{"compound": "CaAuZn3", "space_group": "I4mm", "system": "(100) surface, 8.1 Å film", "method": "HSE03", "work function [eV]": 3.53}